DFT-PBEsol run on Ni6AlSi (space group P4/mmm) (remark: doubtful) finished: density of states within about 0.4 eV of the Fermi level = 0.704 states/eV per atom
DFT-PBEsol run on SrAg4AsSb (space group #160) finished: density of states within about 0.4 eV of the Fermi level = 0.156 states/eV per atom
WC run on NiAl (nickel monoaluminide) (space group #166), Au_Ni defect, biaxial ε∥ = +1.6% in (0001) ({111} in cubic indices), 1/16 substitution finished: density of states within about 0.4 eV of the Fermi level = 0.488 states/eV per atom
WC run on Hf7TiC4N4 (space group #25) finished: density of states within about 0.4 eV of the Fermi level = 0.191 states/eV per atom